First-principles data

Compound, Functional, Remark, Result, experiment
P63/mmc CrSb (10-10) deposited on Pnma Nd2S3 (101), r2SCAN+rVV10 with HSE06 band edges, this method failed a lab check: a barrier's change between two metals on one substrate; 4f levels left out, φ_Bn 0.303 eV; φ_Bp 1.13 eV, -
I4/mmm In(101) on P4/nmm CaHI(001), r2SCAN+rVV10, this method failed a lab check: work of separation, work of separation W_sep 0.244 J m-2, -
P4/mmm MnGa (001)/Im-3m W (100) interface, r2SCAN+rVV10, -, work of separation W_sep 4.22 J m-2; d_min (film–substrate) 2.45 Å, -
F-43m NbFeSb (100)/Pbcn Rh2S3 (100) interface, r2SCAN+rVV10, -, work of separation W_sep 2.77 J m-2; d_min (film–substrate) 2.27 Å; interface dipole Δ -1.30 eV, -
Fd-3m YPt2 (111)/Cmc21 Si2N2O (110) interface, r2SCAN+rVV10, -, d_min (film–substrate) 2.25 Å; interface dipole Δ -1.00 eV, -
Ag(111) on CaZrO3(001) (orthorhombic perovskite structure), r2SCAN+rVV10 with HSE06 band edges, -, φ_Bn 2.03 eV, -
Ru3Zr deposited on ZrO2, DFT (r2SCAN), a learned potential made the glass, metal work function after separation from the dielectric 3.82 eV; unrelaxed work of adhesion 3.06 J m-2, -
P63/mmc NbSe2 (0001)/Pnnm FeAs2 (001) interface, r2SCAN+rVV10, this method failed a lab check: work of separation, work of separation W_sep 1.26 J m-2, -
"F-43m ZnSe (110)/I-42d CuInS2 (101) heterojunction, lattice match 2", r2SCAN+rVV10 with HSE06 band edges, -, valence band step from the substrate to the film -0.270 eV; conduction band step from the substrate to the film 0.884 eV, -
F-43m CdSe (110)/R-3c LaAlO3 (11-20) interface, r2SCAN+rVV10, -, work of separation W_sep 0.744 J m-2; d_min (film–substrate) 2.22 Å; interface dipole Δ 0.461 eV, -
"C2/m As2Te3 (001)/Pm-3m SrTiO3 (100) interface, lattice match 2", r2SCAN+rVV10, -, work of separation W_sep 0.403 J m-2; d_min (film–substrate) 1.87 Å; interface dipole Δ 0.398 eV, -
"I-42d CuBS2 (110)/P63/mmc WSe2 (0001) heterojunction, lattice match 2", r2SCAN+rVV10 with HSE06 band edges, -, valence band step from the substrate to the film -0.898 eV; conduction band step from the substrate to the film 0.423 eV, -
rock salt ZnO, r2SCAN+rVV10, -, mass density 7.02 g/cm³; energy above the lowest-energy combination of other phases 76 meV atom⁻¹; cohesive energy 3.86 eV/atom, density = 6.91 g/cm³ (rock salt); ZnO (P63mc): cohesive energy = 174 kcal/mol (four-coordinate structure)
AgMg (110) in contact with Ta2C (01−11), r2SCAN+rVV10, -, work of separation W_sep 2.33 J m-2; adhesion work (no more than twice the surface energy of the metal) 2.18 J m-2; equilibrium wetting angle θ_eq 0 degrees; interfacial distance 2.26 Å, -
Fm-3m Yb (110)/F-43m InSb (110) interface, r2SCAN+rVV10, -, d_min (film–substrate) 2.91 Å; interface dipole Δ -1.46 eV, -
R-3m Sb (0001)/Pmna PdP2O6 (210) interface, r2SCAN+rVV10, this method failed a lab check: work of separation, work of separation W_sep 0.853 J m-2, -
I4/mmm Na4OI2 (001)/I41/amd ScVO4 (110) interface, r2SCAN+rVV10, -, work of separation W_sep 0.311 J m-2; d_min (film–substrate) 2.44 Å; interface dipole Δ -0.631 eV, -
Ge/Hg0.375Mg0.625S on Ge(110), HSE06+SOC, this method failed a lab check: barrier for electrons, conduction band step from the first layer to the second layer -0.286 eV, -
C2/c Nb2O5 (100)/P-31m SrSb2O6 (10-11) interface, r2SCAN+rVV10, -, work of separation W_sep 1.22 J m-2; d_min (film–substrate) 1.98 Å; interface dipole Δ 0.573 eV, -
Fm-3m Ag(100) on P21/c As2S3(010), r2SCAN+rVV10 with HSE06 band edges, this method failed a lab check: a barrier's change between two metals on one substrate, φ_Bn 1.07 eV; φ_Bp 1.63 eV, -
R-3c GaBO3 (10-14)/Pnma GeS (100) heterojunction, r2SCAN+rVV10 with HSE06 band edges, -, valence band step from the substrate to the film -4.06 eV; conduction band step from the substrate to the film 0.560 eV, -
"Fm-3m Pd (111)/Cc Cu2SiS3 (010) interface, lattice match 2", r2SCAN+rVV10, this method failed a lab check: work of separation, work of separation W_sep 2.15 J m-2, -
"In0.0625Al0.5625Ga0.375N/In0.125Ga0.875N heterojunction, pseudomorphic on GaN(0001)", HSE06+SOC, -, conduction band step from the first layer to the second layer -0.791 eV; computed energy gap of the first layer 3.95 eV; computed energy gap of the second layer 2.75 eV, -
Tm in contact with InP (110), r2SCAN with HSE06 band edges, this method failed a lab check: a barrier's change between two contacts on one III–V crystal; this method failed a lab check: a barrier's change between two nitrides or other such compounds on Si or Ge; 4f levels left out, φ_Bn -0.167 eV; φ_Bp 1.50 eV, -
Fm-3m VN (100)/Fm-3m LaTe (100) interface, r2SCAN+rVV10, -, work of separation W_sep 1.38 J m-2; d_min (film–substrate) 2.57 Å; Φ(film) − Φ(substrate) 0.964 eV, -
Fm-3m LuS (100) deposited on Fm-3m BaSe (100), r2SCAN+rVV10 with HSE06 band edges, this method failed a lab check: a barrier's change between two metals on one substrate, φ_Bn 0.105 eV; φ_Bp 2.56 eV, -
Fm-3m Au (100)/C2/m Al2O3 (100) interface, r2SCAN+rVV10, this method failed a lab check: work of separation, work of separation W_sep 0.599 J m-2, -
P42/mnm MgTa2O6(100) on Pm-3m BaZrO3(100), r2SCAN+rVV10 with HSE06 band edges, -, valence band step from the substrate to the film -0.575 eV; conduction band step from the substrate to the film -0.810 eV, -
P63/mmc Mg (0001)/Pm-3m NdZn (111) interface, r2SCAN+rVV10, -, work of separation W_sep 1.63 J m-2; d_min (film–substrate) 2.62 Å; Φ(film) − Φ(substrate) 0.221 eV, -
monolayer GaS/Bi (0001), r2SCAN+rVV10, -, rigid work of separation 0.218 J m-2; interlayer distance 3.46 Å; contact work function 4.03 eV; shift of the vacuum level caused by the 2D overlayer -0.0608 eV, -
P6/mmm HfB2 (0001) deposited on R-3 CaSnO3 (0001), r2SCAN+rVV10 with HSE06 band edges, this method failed a lab check: a barrier's change between two metals on one substrate, φ_Bn -0.0791 eV; φ_Bp 4.88 eV, -
"Al0.9375Ga0.0625P/Al0.1875Ga0.8125P heterojunction, pseudomorphic on GaP(110)", HSE06+SOC, -, conduction band step from the first layer to the second layer 0.477 eV; valence band step from the second layer to the first layer -0.432 eV; computed energy gap of the first layer 2.19 eV; computed energy gap of the second layer 2.24 eV, -